Calculated properties

r²SCAN+rVV10 shifted to the HSE06 gap predicts that AuSbS2 in #166 has a static refractive index n(0) of 3.21, an ε_inf of 10.3, a refractive index at 589 nm of 3.92, a Δn(λ → ∞) of 0.334, a birefringence Δn at 589 nm of 0.370 and a direct absorption onset at α = 1 μm⁻¹ of 2.34 eV.
r²SCAN shifted to the HSE06 gap predicts that Ba4CuNb3O12 in #229 has a static refractive index n(0) of 2.39, an ε_inf of 5.74, a refractive index at 589 nm of 2.64, a direct absorption onset at α = 1 μm⁻¹ of 1.57 eV, a calculated excess of the optical onset over the energy gap of 0.33 eV and a direct absorption onset at α = 10 μm⁻¹ of 2.54 eV.
r²SCAN+U+rVV10 shifted to the HSE06 gap gives KNiBr3 in #194 a static refractive index n(0) of 1.88, an ε_inf of 3.54, a refractive index at 589 nm of 1.94, a Δn(λ → ∞) of 0.023, a birefringence Δn at 589 nm of 0.025 and an Abbe number of 21.
r²SCAN shifted to the HSE06 gap predicts that Na2SnGe2O6(OH)2 in #2 has a static refractive index n(0) of 1.67, an ε_inf of 2.78, a refractive index at 589 nm of 1.69, a Δn(λ → ∞) of 0.028, a birefringence Δn at 589 nm of 0.029 and an Abbe number of 48.